Computed values

Within r2SCAN+rVV10, the reaction ZrCp(NMe2)3 → Zr(C5H5)(NMe2)2* + NMe2* (dissociative adsorption) on bare α-quartz SiO2(0001), closed by siloxane bridges (1.44 nm² cell) (remark: not checked against measurements) is found to have an E_ads before reaction (negative = bound) of -0.67 eV.